When V3Mo2Rh [No. 123] is calculated with DFT-HSE06, the DOS within ~0.2 eV of EF is 0.479 states/eV per atom. We ran DFT (LDA) on the (110) surface of Sc5MnCu4 [P4/mmm] (4.5 Å film) and found that its DOS within ~0.2 eV of EF is 1.094 states/eV per atom, its spin polarization P close to the Fermi level is -15.01 % and its largest single-site spin moment (m_max) is 3.382 μ_B. We ran WC on a (100) slab of Pd8Au [No. 139] (film 16.5 angstroms in thickness) and found that its DOS within ~0.2 eV of EF is 2.091 states/eV per atom. We ran DFT-r2SCAN on Cs2UBr6 [No. 225] (remark: doubtful) and found that its DOS within ~0.2 eV of EF is 0.934 states/eV per atom and its spin polarization P close to the Fermi level is 100 %. We ran HISS on Mg3Y2Co2 [No. 65] and found that its DOS within ~0.2 eV of EF is 0.289 states/eV per atom. We ran DFT-PBEsol on a (110) slab of orthorhombic PdGe (film 6.1 angstroms in thickness) and found that its DOS within ~0.2 eV of EF is 0.466 states/eV per atom. We ran DFT (LDA) on Sr4Cu2Al3 [No. 12] and found that its DOS within ~0.2 eV of EF is 0.684 states/eV per atom. We ran DFT-r2SCAN on a (10-10) slab of C14 NbCr2 (film 4.2 angstroms in thickness) and found that its DOS within ~0.2 eV of EF is 1.239 states/eV per atom. We ran MS-B86bl on Ca4FeO5 [I4/m] (remark: doubtful: the run may have ended in a false, metastable or unconverged electronic or spin state) and found that its DOS within ~0.2 eV of EF is 0.374 states/eV per atom and its spin polarization P close to the Fermi level is -100 %. We ran DFT-r2SCAN on a (11-20) slab of LaAlSi2 [No. 164] (film 6.2 angstroms in thickness) (remark: doubtful) and found that its DOS within ~0.2 eV of EF is 0.272 states/eV per atom. We ran DFT-r2SCAN on a (100) slab of Ba2Au [No. 140] (film 3.9 angstroms in thickness) and found that its DOS within ~0.2 eV of EF is 0.947 states/eV per atom. We ran DFT-PBEsol on the (100) surface of BaGa4 [I4/mmm] (6.8 Å film) and found that its DOS within ~0.2 eV of EF is 0.527 states/eV per atom. When a (110) slab of Ti2TaMn [No. 123] (film 12.6 angstroms in thickness) is calculated with rev-vdW-DF2, the DOS within ~0.2 eV of EF is 1.018 states/eV per atom. We ran DFT-r2SCAN on a (10-11) slab of Ca4S3 [No. 166] (film 6.8 angstroms in thickness) (remark: doubtful) and found that its DOS within ~0.2 eV of EF is 0.364 states/eV per atom. We ran r2SCAN+D3(BJ)+SOC on a (010) slab of InGeTe3 [No. 11] (film 8.5 angstroms in thickness) and found that its DOS within ~0.2 eV of EF is 0.354 states/eV per atom. When a slab model of the (100) surface of LaCoNiAs2 (approx. thickness 8 Å, Ce instead of the outermost La) is calculated with DFT-PBEsol (remark: doubtful), the DOS within ~0.2 eV of EF is 1.424 states/eV per atom and the largest single-site spin moment (m_max) is 0.535 μ_B.